additional C atom in a-Ru₇₀Ta₃₀, averaged over cells / DFT-r2SCAN (remark: not checked against measurements; a learned potential made the glass) / zero-point vibrational correction to Ea for diffusion: -0.02 eV
aqueous [Hg(C₂H₄NO₂)₂(H₂O)₂] complex, distorted octahedral, singlet, ligand bound by 2 amine N and 2 carboxyl O; ligand, in any protonation state: glycinate / ωB97M-V/SMD//B3LYP-D4 with no outer waters / WBI of the Hg–N bond to the ligand's amino group: 0.33 / WBI(Hg–O_carboxyl): 0.06